DFT results

In experiments on BiTeI (P3m1), the optical gap is 0.39 eV (295 K, absorption). LDA (VWN) predicts that BiTeI (space group #156) has a theoretical energy band gap of 1.04 eV.
DFT-PBEsol predicts that Zn3SiGe2N6 (space group #12) has a bulk modulus B_0 of 225 GPa.